With DFT (PBEsol), we obtain for LaYZn2In2 (P-3m1) a theoretical band gap Eg of 0.00 eV.